Crystal; Space group; System; Theory; Remark; Result
PdMn7; Fm-3m; -; MVS; doubtful; "density of states within about 0.2 eV of the Fermi level 0.775 states/eV per atom; spin polarisation near the Fermi level -10.75 %; largest spin moment on one atom 3.259 μB"
NbHfCN; R3m; -; TM; -; "density of states within about 0.2 eV of the Fermi level 0.334 states/eV per atom; mean Fermi velocity 6.650 10⁵ m/s"
Sc3Sb2Te; P-3m1; -; SG4; -; density of states within about 0.2 eV of the Fermi level 0.370 states/eV per atom
TaRh2; Cmmm; -; AM05; -; density of states within about 0.2 eV of the Fermi level 0.493 states/eV per atom
V2Al; Cmcm; -; SCAN+rVV10; -; density of states within about 0.2 eV of the Fermi level 0.835 states/eV per atom
MnAlSi; I4/mmm; -; HSE06; -; density of states within about 0.2 eV of the Fermi level 0.222 states/eV per atom
Sc2S; I4/mmm; -; PBEsol; -; density of states within about 0.2 eV of the Fermi level 0.778 states/eV per atom
ordered Sn0.5Si0.125Ge0.375; Pmm2; +4.5% shear, axes [001] and [100]; PBEsol; -; "density of states within about 0.2 eV of the Fermi level 0.132 states/eV per atom; energy relative to the unstrained cell 5.914 meV/atom; shear stress 1.507 GPa"
MoRh2Al; P4/mmm; -; r2SCAN+rVV10; doubtful: the average over energy may be far from the value at the Fermi level itself, and can even change the other way; "density of states within about 0.2 eV of the Fermi level 0.330 states/eV per atom; mean Fermi velocity 5.839 10⁵ m/s"
YZrZn2; Amm2; -; HISS; -; "density of states within about 0.2 eV of the Fermi level 0.750 states/eV per atom; mean Fermi velocity 2.820 10⁵ m/s"
Hf2AlSi2; Immm; (010) in-plane biaxial strain of -1.6%; PBEsol; -; "density of states within about 0.2 eV of the Fermi level 0.389 states/eV per atom; energy relative to the unstrained cell 7.228 meV/atom; mean in-plane stress, positive in tension -4.386 GPa"
Sc2Co3Ir; R-3m; -; PBEsol; -; "density of states within about 0.2 eV of the Fermi level 1.118 states/eV per atom; shear modulus (Hill average) 85.31 GPa; Young's modulus (Hill average) 223.5 GPa; elastic constant C11 308.3 GPa; elastic constant C12 132.8 GPa; elastic constant C13 137.5 GPa"
RuIr2Cu; P4/mmm; -; PBEsol; -; "density of states within about 0.2 eV of the Fermi level 0.768 states/eV per atom; mean Fermi velocity 5.021 10⁵ m/s; shear modulus (Hill average) 171.0 GPa; Young's modulus (Hill average) 431.8 GPa; elastic constant C11 612.0 GPa; elastic constant C12 130.1 GPa"
Cu2Te2S; C2/m; -; r²SCAN; -; density of states within about 0.2 eV of the Fermi level 0.419 states/eV per atom
ScCu4Al; F-43m; -; SCAN; -; density of states within about 0.2 eV of the Fermi level 0.154 states/eV per atom
TiIrAgAl6; P4mm; in the TiIrCuAl6 lattice; HISS; -; density of states within about 0.2 eV of the Fermi level 0.288 states/eV per atom